LaAlSi2 in P-3m1; SCAN; DOS near E_F (about ±0.2 eV): 0.284 states/eV per atom
PtCd3 in P4/mmm; DFT (LDA); DOS near E_F (about ±0.2 eV): 0.312 states/eV per atom
Fr2WOCl5 in I4mm; HSE12 (remark: doubtful: the average over energy may be far from the value at the Fermi level itself, and can even change the other way); DOS near E_F (about ±0.2 eV): 0.486 states/eV per atom
ordered Hf0.75Ti0.25P in P3m1; BLYP; DOS near E_F (about ±0.2 eV): 0.347 states/eV per atom